Computed values

Crystal & Space group & Functional & Calculated band gap [eV] & experiment \\
\hline
HfPd2Al & P63/mmc & GGA-PBEsol & 0.00 & HfPd2Al (L2_1, Fm-3m): band gap 0 eV (a metal, no gap) \\
KTlI2 & R3m & HSE06 hybrid DFT & 3.61 & - \\